First-principles data

compound & symmetry & method & result \\
\hline
BSeF & P3m1 & HSE06+BSE & binding energy of the lowest Q = 0 exciton 0.584 eV; energy of the first bright exciton 4.483 eV; n(589 nm) with excitonic effects 2.405 \\
B₃GaSb₄ & P3m1 & PBEsol & volume per atom 20 Å³/atom \\
LaNiPtGa & R3m & r2SCAN & ΔEf -0.8 eV per atom \\
Nb₄VCN₄ & P6̄m2 & rSCAN & mean density of states in a window of roughly ±0.2 eV centred on EF 0.309 states/eV per atom \\